First-principles data

compound & case & method & remark & distance from the Pd atom to its nearest neighbour, F (charge 0) [Å] & displacement of the Pd atom from the lattice site (charge 0) [Å] & distance from the Pd atom to its nearest neighbour, F (charge -1) [Å] & displacement of the Pd atom from the lattice site (charge -1) [Å] & distance from the Pd atom to its nearest neighbour, F (charge -2) [Å] & displacement of the Pd atom from the lattice site (charge -2) [Å] \\
\hline
fluorite CaF2 & Pd-for-Ca substitution & DD-RSH-CAM & this charge state isn't settled & 1.94 & 1.15 & 2.33 & 0.00 & 2.65 & 0.13 \\